Simulation summary

RPBE run on the Al adatom on Al/Y-terminated C15 Al2Y(111), ideal cut, lowest-energy termination (remark: the same calculation in r2SCAN missed its lab check on pure metals' adatoms; uses lower magnetic states in which it wasn't relaxed; this ideal face wouldn't be stable in equilibrium) finished: migration barrier = 0.23 eV, activation energy of diffusion, formation plus migration (stoichiometric crystal at 300 °C) = 1.20 eV